hybrid DFT (HSE06) gives V_As with 2 H added near the interface of Al2O3 on As-terminated GaAs(001) (0.7 Å into the GaAs from interface 1, the upper As-terminated (001) face of GaAs against Al2O3) (remark: one site in one model; a metastable level; this method missed its lab check) a defect transition level (+1/0) above EV of GaAs of 0.93 eV.